Computed values

BeZnCuAg3Si2Se7S in P1 / HSE06 with spin-orbit coupling, on the junction's k-mesh / calculated junction material's electronic gap including spin–orbit effects 2.22 eV
Ga3ZnCdAs3S2 in Pmn21 / HSE06 with spin-orbit coupling, on the junction's k-mesh / calculated junction material's electronic gap including spin–orbit effects 1.27 eV
ZnCd3Ge2Si2As8 in P-4, donors: 10, acceptors: 10, bias: 0.3 / HSE06 with spin-orbit coupling, on the junction's k-mesh / calculated junction material's electronic gap including spin–orbit effects 0.99 eV
InMg2SbSe2 in Imm2, donors: 5, acceptors: 5, bias: 0.3 / HSE06 with spin-orbit coupling, on the junction's k-mesh / calculated junction material's electronic gap including spin–orbit effects 1.68 eV
Ga3InMg4Sb4Se4 in Pm, donors: 5, acceptors: 5, bias: 0.3 / HSE06 with spin-orbit coupling, on the junction's k-mesh / calculated junction material's electronic gap including spin–orbit effects 1.40 eV
BiCaNaRb2Se in P4/nmm, donors: 10, acceptors: 10, bias: 0.3 / HSE06 with spin-orbit coupling, on the junction's k-mesh / calculated junction material's electronic gap including spin–orbit effects 1.27 eV
chalcopyrite SnMgAs2, donors: 5, acceptors: 5, bias: 0.3 / HSE06 with spin-orbit coupling, on the junction's k-mesh / calculated junction material's electronic gap including spin–orbit effects 1.16 eV
InGaAsP in I212121, donors: 5, acceptors: 5, bias: 0.3 / HSE06 with spin-orbit coupling, on the junction's k-mesh / calculated junction material's electronic gap including spin–orbit effects 1.23 eV